r2SCAN meta-GGA gives Mg2IrTcO6 (space group P1) a D_calc of 6.86 g/cm³, a signed distance to the hull of all other phases (positive above) of 67 meV/atom and an atomization energy per atom of 5.30 eV/atom.
r²SCAN+U gives FeMoO3 (space group P-1, #2) (remark: the magnetic order is undecided) a magnetization M of 0.0 Bohr magnetons per atom.
r2SCAN meta-GGA gives Ba3Ga2Ge2 (space group Immm) a D_calc of 5.29 g/cm³, a signed distance to the hull of all other phases (positive above) of -18 meV/atom, an atomization energy per atom of 3.47 eV/atom and a density of states at the Fermi level of 0.33 per eV per atom.
r2SCAN meta-GGA gives Sr21La6O26 (space group I4/mmm, #139) a formation enthalpy of -2.9 eV/atom.
r²SCAN+U gives Nb3V5O20 (space group P4/n, #85) (remark: without LO-TO splitting) a top zone-centre optical mode of 1038 1/cm.
r²SCAN, Reuss's bound at 300 K gives EuFe4P12 (space group Im-3, #204) a r2SCAN Reuss-averaged bulk modulus at 300 K of 150.2 GPa.
r²SCAN+rVV10 predicts that Bi5Sb3S12 (space group R3, #146) has a volume of 29 Å^3/atom.
DFT (PBEsol) predicts that titanium monoxide(10-11) surface (space group P-62m, #189) has a surface energy per unit area of 1.8 J/m^2.
r²SCAN+rVV10 predicts that ordered Mg0.125Cd0.875Te(210) surface (space group F-43m, #216) has a surface energy per unit area of 0.6 J/m^2.
r²SCAN+DMFT at 600 K with a fixed double counting gives CoNi3 (space group P-6m2) (double counting: fixed, bands: r2scan, kelvin: 600) a relative resistivity variation (assumed scattering rate 1/τ → 0.1/τ) of 39 %, a DMFT power factor in the paramagnetic state at 600 K of 0.0 μW/(cm K²) and a κel (DMFT, PM phase, T = 600 K) of 42.8 W m⁻¹ K⁻¹.
r2SCAN meta-GGA gives ZnAl2SiN4(110) surface (space group I-42m, #121) a surface energy per unit area of 2.4 J/m^2.
r²SCAN+U gives Ti2GeO6 (space group P42/mnm) a modulus of rigidity of 126 GPa and a Young's modulus E of 321 GPa.
anisotropic Eliashberg theory in r²SCAN predicts that Pr6OsTe2 (space group P-62m) has an anisotropic Migdal–Eliashberg critical temperature Tc calculated with r²SCAN of 1.9 K.
r²SCAN, with independent particles predicts that ReCuAl2 (space group I-4m2, #119) has a k_film(365 nm) of 2.68 and a film refractive index at 365 nm of 3.43.
r2SCAN meta-GGA predicts that orthorhombic barium orthosilicate has a high-frequency dielectric constant ε∞ (r2SCAN) of 3.35.
HSE06+D3 predicts that AgSi2As3 (space group Cmc21) has a static k value of 13.
Boltzmann equation in r²SCAN gives gadolinium aluminate perovskite (temperature: 300) a mean relative phonon linewidth at 300 K (BTE, r2SCAN) of 1.77 % and a relative coherence contribution to the lattice thermal conductivity at 300 K (BTE, r2SCAN) of 6.41 %.
AMSET (on r²SCAN's bands) predicts that Lu3InO6 (space group Ia-3, #206) (wavelength: 193, thickness: 1200, diameter: 40, bias: 3, gap: HSE06, bands: semilocal) has a photodiode electron mobility μn of 172.3 cm² V⁻¹ s⁻¹ and a hole drift mobility in the photodiode of 11.1 cm² V⁻¹ s⁻¹.
phonons alone in r²SCAN, at 300 K predicts that CaNiGe2 (space group Cmcm) has an electron mean free path λ at 300 K (r2SCAN) of 6.4 nm.
PBEsol, with HSE06's band energies gives 2H-Ge0.5Si0.5 (carriers: holes) an acoustic-phonon contribution to the hole resistivity, to the nearest 5% of 30 % and a density of states effective mass m*d of holes from HSE06 bands of 0.28 mₑ.
HSE06 hybrid DFT predicts that half-Heusler LuNiBi (space group F-43m) has a computed lowest direct bandgap of 0.74 eV.
r²SCAN+rVV10 predicts that NiPtS2 (space group Pmna, #53) has a K0 of 133 GPa.
phonons at Γ and the response to a field (r²SCAN+rVV10) predicts that Au3AsS3 (space group R3c, #161) (temperature: 600, bands: hse06, carriers: electrons, doping: 19) has a static dielectric constant used in AMSET of 10.2 and an effective POP energy of 23 meV.
r2SCAN meta-GGA gives ordered Hf0.5Ti0.5N (space group I4_1/amd, #141) a formation enthalpy of -1.9 eV/atom.